Computed values

Calculations on bis(ethylcyclopentadienyl)ruthenium adsorbed on a full inhibitor layer of pyridine (bound by pyridine → C5H4N* + ½ H2; 4.6 per nm²) on bare (110) face of molybdenum (1.54 nm² supercell) with r2SCAN+rVV10 yield a nearest-neighbor distance from the molecule's Ru to inhibitor H of 3.00 angstrom, a Ru height of the precursor above the pristine layer's top heavy atom of 3.0 angstrom and a net Bader charge of the adsorbed molecule of 0.00 e. Calculations on bis(ethylcyclopentadienyl)ruthenium adsorbed on a full inhibitor layer of (dimethylamino)trimethylsilane (bound by SiMe3(NMe2) + H* → SiC3H9* + C2H7N; 2.8 per nm²) on Cu₂O(100) surface bearing 5.6 bridging OH groups per nm², representing the native oxide of copper (1.43 nm² supercell) with r2SCAN+rVV10 yield a nearest-neighbor distance from the molecule's Ru to inhibitor H of 3.14 angstrom, a Ru height of the precursor above the pristine layer's top heavy atom of 3.7 angstrom and a net Bader charge of the adsorbed molecule of 0.01 e. With r2SCAN+rVV10, we obtain for bis(cyclopentadienyl)ruthenium adsorbed on a full inhibitor layer of aniline (bound by aniline → C6H6N* + ½ H2; 4.5 per nm²) on bare TiN(100) (1.78 nm² cell) (remark: its electronic state is in doubt) a nearest-neighbor distance from the molecule's Ru to inhibitor H of 3.14 angstrom, a Ru height of the precursor above the pristine layer's top heavy atom of 3.5 angstrom and a net Bader charge of the adsorbed molecule of 0.01 e.